First-principles data

NH₂NH adsorbed on the Mo(110) surface with 2.3 preadsorbed EtCp ligands per nm², A = 1.75 nm²; rev-vdW-DF2; net Bader charge on the adsorbate: -0.52 e; work function change on adsorption: -0.13 eV; highest harmonic wavenumber of the adsorbate: 3341 cm-1
second transition state for In–N bond cleavage in InCl₂(H₂O)-NHIn(OH)₂(H₂O) (InN cluster model) by HCl in aqueous solution, 3 further explicit waters, etchant at 1 mol/L, its parts already together, a path on which the metal first binds the new group; at this point: In-N breaks and 2 H transfers; ωB97M-V/SMD//B3LYP-D4; In-N Wiberg bond order (bond to the leaving group): 0.10; intrinsic atomic orbital charge on the central In: 1.19 e; intrinsic atomic orbital charge on the leaving N: -1.02 e
C (Fd-3m), Al on C's site next to N on C's site, charge -1, spin 1/2, about Cs symmetry, nucleus: C with 4 C at 1.53 to 1.55 Å, 2.35 Å from the atom with the most spin, mean of 2 alike; r2SCAN on HSE06 geometries (remark: in a test radical the isotropic part was over 25% off the all-electron value); isotropic ¹³C hyperfine coupling a: 42.4 MHz; axial ¹³C hyperfine coupling b (A∥ = a + 2b): 3.04 MHz
tetragonal ordered Mg₀.₅Zn₀.₅Se (P4̄m2), bismuth replacing magnesium (BiMg), alloy with ordered site occupancies; DD-RSH-CAM (remark: spin-orbit coupling matters here, and is left out; a lower state may be missing); transition level above valence band (+1/0): 2.72 eV; transition level below conduction band (+1/0): 1.03 eV; transition level above valence band (0/-1): 3.27 eV; transition level below conduction band (0/-1): 0.48 eV
CH₃CH₂NHCH₃* on Co/Si-terminated CoSi₂(110); r2SCAN+rVV10//rev-vdW-DF2 (remark: the same calculation in rev-vdW-DF2 missed its lab check on binding energies); harmonic free energy of adsorption at 10 Pa (200 °C): -0.01 eV; harmonic free energy of adsorption at 10 Pa (300 °C): 0.25 eV; harmonic free energy of adsorption at 10 Pa (400 °C): 0.50 eV
MgO, oxygen interstitial (Oᵢ), overall spin moment 0 μB when the defect charge is 0, 1 μB when it is -1; HISS + one-dimensional multiphonon theory with HSE06 coupling (remark: a lower electronic state was found; one charge is never the lowest (negative U); other routes probably dominate; such values missed their lab check badly, and real capture can be far faster); direct multiphonon capture cross-section at 300 K (electron capture at charge 0): 2.6e-23 cm²; direct multiphonon capture cross-section at 300 K (hole capture at charge -1): 3e-20 cm²
orthorhombic YCoGe₂ (Cmcm), orientation-averaged, single crystal, diffuse surface scattering (p = 0); PBEsol + a Boltzmann size-effect model (remark: not checked against measurements; its bulk resistivity comes from a calculation that missed its lab check); thin-film resistivity at 295 K (5 nm thick): 49.8 μΩ cm; thin-film resistivity at 295 K (10 nm thick): 39.9 μΩ cm; thin-film resistivity at 295 K (20 nm thick): 34.8 μΩ cm; thin-film resistivity at 295 K (50 nm thick): 32.0 μΩ cm
α-cristobalite SiO2(101) with 4.9 single silanols per nm², C atom (in C8H17FeN2; bonded to 3 H and C; C-C 1.50 Å) of the adsorbed product of the step O-H* + Fe(iPr-amd)2 → O-Fe(iPr-amd)* + HiPr-amd (iPr-amd = N,N'-diisopropylacetamidinato), coverage 0.61 per nm²; r2SCAN ΔSCF on r2SCAN+rVV10 geometries (remark: not checked against measurements; the product may have lower forms); initial-state part of the C 1s shift (relative to C bonded to 4 H in gaseous CH4): 1.38 eV